Simulation summary

Task: estimate the MACE-MPA-0 (machine-learned potential) result for the (100) face of TaNiSi₂ (space group Pmn2₁, orthorhombic) (film thickness 8.2 Å).
Answer: γ_surf 1.5 J m⁻²

Task: estimate the PBEsol result for the (010) face of Ta₂S₅ (space group Pmmn, orthorhombic) (film thickness 7.3 Å).
Answer: γ_surf 0.6 J m⁻²